First-principles data

With SevenNet-0 (machine-learned potential), we obtain for neutral Ge on the Sn site (Ge_Sn) in ordered Sn₀.₅Ge₀.₅O₂ (space group P2₁/c, No. 14) (24-atom supercell, referenced to the pure elements) a defect formation enthalpy ΔH_f of 0.95 eV.